Within hybrid DFT (HSE06), an N vacancy plus O close to the interface between Si<sub>3</sub>N<sub>4</sub> and a polar face of GaN (1.5 Å into the amorphous Si3N4 from interface 1, the Ga face, (0001), of GaN against Si3N4) (remark: one site in one model; a metastable level; the defect moves or rebonds away from this site; this method missed its lab check) is found to have a (+1/0) charge transition level above the VBM of GaN of 3.17 eV.
Within hybrid DFT (HSE06), a V_O–2H complex near the Al<sub>2</sub>O<sub>3</sub>/GaN(0001) interface (2.7 Å into the amorphous Al2O3 from interface 1, the Ga face, (0001), of GaN against Al2O3) (remark: one site in one model; this method missed its lab check) is found to have a (+2/0) charge transition level above the VBM of GaN of 2.32 eV.
interstitial hydrogen close to the interface between SiO<sub>2</sub> and GaN(1-100) (4.6 Å into the amorphous SiO2 from interface 1, bonded to 1 O at charge +1, bonded to 1 Si at charge -1) was studied in DFT (r2SCAN) (remark: one site in one model; one charge is only metastable; its depth differs with its charge; the same calculation in HSE06 missed its lab check), where its (+1/0) charge transition level above the VBM of GaN equals 3.81 eV and its (+1/-1) charge transition level above the VBM of GaN equals 2.92 eV.
Within DFT (r2SCAN), V_Ga near the Al<sub>2</sub>SiO<sub>5</sub>/(0001)-oriented GaN interface (6.1 Å into the GaN from interface 1, the Ga face, (0001), of GaN against Al2SiO5, at a site bonded to 4 N) (remark: one site in one model; the defect moves or rebonds away from this site; the same calculation in HSE06 missed its lab check) is found to have a (+2/0) charge transition level above the VBM of GaN of 0.36 eV.
Within HISS, V_Ga near the HfO<sub>2</sub>/(0001)-oriented GaN interface (4.2 Å into the GaN from interface 2, the N face, (000-1), of GaN against HfO2, at a site bonded to 4 N) (remark: one site in one model; the defect moves or rebonds away from this site; includes a wider rearrangement of the stack; the same calculation in HSE06 missed its lab check) is found to have a (+3/-1) charge transition level above the VBM of GaN of 1.65 eV.
Within hybrid DFT (HSE06), a missing aluminum atom near the interface of Al<sub>0.25</sub>Ga<sub>0.75</sub>N coherently grown on GaN(0001) (1.6 Å into the Al0.25Ga0.75N from interface 1, the Ga face, (0001), of GaN against Al0.25Ga0.75N, at a site bonded to 4 N) (remark: one site in one model; this method missed its lab check) is found to have a (0/-1) charge transition level above the VBM of GaN of 1.43 eV, an E<sub>CBM</sub>(GaN) − ε(0/-1) of 1.78 eV, a (0/-1) charge transition level above the VBM of Al<sub>0.25</sub>Ga<sub>0.75</sub>N of 1.63 eV, an E<sub>CBM</sub>(Al<sub>0.25</sub>Ga<sub>0.75</sub>N) − ε(0/-1) of 2.08 eV, a (-1/-2) charge transition level above the VBM of GaN of 1.79 eV and an E<sub>CBM</sub>(GaN) − ε(-1/-2) of 1.42 eV.